Computed values

[HSE06] antifluorite Rb2O: calculated energy gap = 2.69 eV
[r2SCAN] Co5Ir2 (C2/m), (31-1) surface: surface energy = 2.16 J/m^2
[r2SCAN] MgLa3O (#221): incompressibility = 58 GPa
[r2SCAN] r-Al2Ti, (116)-oriented surface: work function = 4.49 eV
[HSE06] VTiCrS4 (#8): calculated energy gap = 1.31 eV
[r2SCAN] Ba2Zn2As3 (C2/m): volumetric mass density = 5.61 g cm⁻³, energy relative to competing phases = 21 meV/atom, crystal binding energy relative to isolated atoms = 3.19 eV atom⁻¹
[r2SCAN] Au6Zn8Sn (R-3): ΔH_f = -0.17 eV atom⁻¹
[Eliashberg theory (on r²SCAN's linear response, with PBEsol's spin-orbit correction)] Au2Sb3 (#166): intrinsic coherence length ξ_0 (r²SCAN, SOC-corrected where applicable) = 84 nm, λ⟨ω²⟩ (r2SCAN, with any SOC correction) = 98 meV², logarithmic moment ω_log of the Eliashberg spectral function at the r2SCAN level, after any spin-orbit correction = 8.2 meV
[r²SCAN+DMFT at 600 K with a fixed double counting, paramagnetic, with an assumed rate for phonons] Hf2ZrCo9 (R-3m) (remark: with mostly assumed scattering): dc resistivity ρ at T = 600 K (DMFT) = 77 μΩ-cm
[r²SCAN+U with independent particles and r²SCAN+U's gap] double perovskite Ba2MnMoO6 (Fm-3m): independent-particle electronic dielectric constant = 5.62, linear absorption coefficient at a wavelength of 589 nm = 3.29 per μm, theoretical maximum solar cell efficiency for a film 30 nm thick = 2.99 %
[r2SCAN] GaCuI4 (#82): volumetric mass density = 4.69 g cm⁻³, energy relative to competing phases = -28 meV/atom, crystal binding energy relative to isolated atoms = 2.44 eV atom⁻¹
[r²SCAN+rVV10] SnMgNa2Te4 (#121), (110)-oriented surface: ionization potential = 4.35 eV